Computed values

AgScSe2 (space group P212121)
functional: AMSET without the carriers' screening of phonons (r²SCAN's bands fitted to HSE06's, with spin-orbit coupling)
AMSET hole drift mobility at T = 600 K: 14 cm²/(V s)
AMSET-calculated p-type power factor maximized over carrier concentration at 600 K: 4.3 μW/(cm K²)
AMSET thermopower at 600 K for 10¹⁹ cm⁻³ hole doping: 324 μV K⁻¹
peak p-type ZT at 600 K with an assumed lattice thermal conductivity: 0.21
second-best-axis μp at 600 K computed with AMSET: 12 cm²/(V s)
intrinsic hole–polar-phonon scattering rate at 600 K: 188.6 per ps

Sn3Se4 (space group R-3m), temperature: 300
functional: HSE06+D3
relative weight of the four-phonon channel in the scattering of phonons that carry heat, from HSE06-based Boltzmann transport at 300 K: 7.2 %
phonon mean free path at 50% cumulative lattice thermal conductivity at 300 K (BTE, HSE06): 12.6 nm